Simulation summary

Task: estimate the PBEsol on r²SCAN+rVV10 geometries result for a freestanding (011)-oriented antipolar Pbca HfO₂ thin film with a thickness of 8 cation layers (indexed on a 10.0 × 5.2 × 5.0 Å cell, with 6 H2O taken up on each face per 72 Å² cell) (remark: not checked against measurements; some molecules are loosely bound and turn easily; sensitive to the arrangement of H).
Answer: magnitude of the difference between its faces' vacuum levels 0.00 eV

Q: What does r²SCAN on r²SCAN+rVV10 geometries give for a free-standing (100) slab of tetragonal (P42/nmc) Hf₀.₅Zr₀.₅O₂ with 8 cation layers (indexed on a 3.6 × 3.6 × 5.2 Å cell, Hf and Zr in alternate planes, with 3 × (O replaced by 2 F) on each face per 37 Å² cell) (remark: not checked against measurements; it may have no barrier to the lower form; only metastable)?
A: The magnitude of the difference between its faces' vacuum levels is 0.10 eV.